formula & symmetry & case & functional & remark & γ_surf [J/m^2] \\
\hline
Mo3BaTe3 (0001) surface & P6_3/m, hexagonal & thickness t = 11.4 Å & r²SCAN & - & 0.76 \\
Ca3Y & P4/nmm & (101) surface, 11.1 Å film & r²SCAN & - & 0.65 \\
GeSc2Te4 & I-4m2 & (100) surface, 8.7 Å film & r²SCAN & - & 0.30 \\
SnHgCa (10-10) surface & P6_3mc, hexagonal & thickness t = 4.2 Å & r²SCAN+SOC & doubtful: it includes the strain energy of another functional's geometry & 0.84 \\
Ag3Au2 (0001) surface & R-3m, rhombohedral & thickness t = 11.8 Å & r²SCAN+SOC & - & 1.07 \\
Ni2PdP (010) surface & Cmcm, orthorhombic & thickness t = 8.3 Å & HSE03 & doubtful: it includes the strain energy of another functional's geometry & 1.53 \\
CrFeSi & F-43m & (110) surface, 5.6 Å film & LDA & doubtful: it includes the strain energy of another functional's geometry & 3.32 \\
Pt3Fe2 (010) surface & Fdd2, orthorhombic & thickness t = 9.7 Å & r²SCAN & doubtful: it includes the strain energy of another functional's geometry & 1.88 \\
Cu5Mo (110) surface & P4/mmm, tetragonal & thickness t = 9.0 Å & r²SCAN & - & 2.03 \\
Sn5Te6 (110) surface & C2/m, monoclinic & thickness t = 12.4 Å & HSEsol & doubtful: it includes the strain energy of another functional's geometry & 0.22 \\
Co3Pt3Ni & R3m & (11-20) surface, 6.6 Å film & GAM & doubtful: it includes the strain energy of another functional's geometry & 1.91 \\
GaTi6C (11-20) surface & R-3, rhombohedral & thickness t = 11.6 Å & PET-OMat-S (machine-learned potential) & - & 1.82 \\
ZnPt2TiLa (100) surface & I-4m2, tetragonal & thickness t = 4.0 Å & r²SCAN & - & 1.45 \\
In4Rh2Ir (10-11) surface & R-3m, rhombohedral & thickness t = 7.7 Å & r²SCAN & - & 1.36 \\
BeZnSn2As4 & I-42m & (100) surface, 11.5 Å film & LDA & doubtful: it includes the strain energy of another functional's geometry & 1.05 \\
CsPo (11-20) surface & P6_3/mmc, hexagonal & thickness t = 6.2 Å & r²SCAN & - & 0.21 \\